First-principles data

## indium gallium telluride (InGaTe₂) [I4/mcm]
GGA-PBEsol results
heat of formation: -0.26 eV atom⁻¹

## Si2P2O [I4/mmm]
GGA-PBE results
heat of formation: -0.67 eV atom⁻¹